formula & case & functional & remark & result \\
\hline
interstitial S in the subsurface of Si-terminated tetragonal MoSi2(112) & 1.2 S atoms/nm², most stable site up to 2.15 Å deep & r²SCAN+rVV10 on rescaled rev-vdW-DF2 geometries & the same calculation in rev-vdW-DF2 missed its lab check on pure metals; metastable, as a structure with a displaced host atom lies over 1 eV lower & absorption energy (S referenced to gas-phase H2S − H2, negative = exothermic) 4.22 eV; E_rel with respect to S_ads 5.55 eV \\
subsurface interstitial N under the Si-terminated MnP-type RhSi(011) surface & axes b < a < c, 1.3 N atoms/nm², most stable site up to 2.15 Å deep & BEEF-vdW on rescaled rev-vdW-DF2 geometries & the same calculation in rev-vdW-DF2 missed its lab check on pure metals & reaction energy ΔE for NH3(g) → absorbed N + 3/2 H2(g) (ΔE < 0 exothermic) 2.65 eV; E_rel with respect to N_ads 1.04 eV \\
atomic chlorine incorporated interstitially just below the Al-terminated (100) facet of RuAl & 1.4 Cl atoms/nm², most stable site up to 2.15 Å deep & BEEF-vdW on rescaled rev-vdW-DF2 geometries & the same calculation in rev-vdW-DF2 missed its lab check on pure metals; a host atom moved far off its site & energy of absorption per Cl atom from HCl gas, releasing ½ H2 gas (negative for exothermic uptake) 5.11 eV; E_rel with respect to Cl_ads 7.10 eV \\
subsurface interstitial O under the Rh(111) surface & 1.8 O atoms/nm², most stable site up to 2.15 Å deep & r²SCAN+rVV10 on rescaled rev-vdW-DF2 geometries & the same calculation in rev-vdW-DF2 missed its lab check on pure metals; the slab may have a lower magnetic state & absorption energy (O referenced to gas-phase H2O − H2, negative = exothermic) 2.98 eV; E_rel with respect to O_ads 2.85 eV \\
interstitial phosphorus impurity just beneath the (0001) face of ruthenium & 1.7 P atoms/nm², most stable site 2.15 to 4.3 Å deep & BEEF-vdW on rescaled rev-vdW-DF2 geometries & the same calculation in rev-vdW-DF2 missed its lab check on pure metals & reaction energy ΔE for PH3(g) → absorbed P + 3/2 H2(g) (ΔE < 0 exothermic) 3.11 eV; E_rel with respect to P_ads 5.16 eV \\
N absorbed interstitially just beneath the NiAl(110) surface with Al/Ni termination & 1.4 N atoms/nm², most stable site 2.15 to 4.3 Å deep & BEEF-vdW on rescaled rev-vdW-DF2 geometries & the same calculation in rev-vdW-DF2 missed its lab check on pure metals & reaction energy ΔE for NH3(g) → absorbed N + 3/2 H2(g) (ΔE < 0 exothermic) 2.32 eV; E_rel with respect to N_ads 1.57 eV \\